Simulation summary

DyK₃F₆ (P3m1, no. 156) | DFT (r2SCAN) (remark: 4f moments left out) | net magnetization: 0.00 μ_B/atom
TaN2 (Pcca) | DFT (r2SCAN) | net magnetization: 0.00 μ_B/atom
FeMnSe₂I (R3m, no. 160) | r2SCAN+rVV10 | net magnetization: 0.00 μ_B/atom
Al₂MnMo₂B₂ (Cmmm, no. 65) | DFT (r2SCAN) | net magnetization: 0.00 μ_B/atom
CuNi2PtO5 (P-1) | r2SCAN+U | net magnetization: 0.00 μ_B/atom
Ir₂FeB (P6̄m2, no. 187) | DFT (r2SCAN) | net magnetization: 0.83 μ_B/atom
cubic mercuric fluoride | DFT (r2SCAN) | net magnetization: 0.00 μ_B/atom
TiPt₂Ge (Imm2, no. 44) | DFT (r2SCAN) | net magnetization: 0.00 μ_B/atom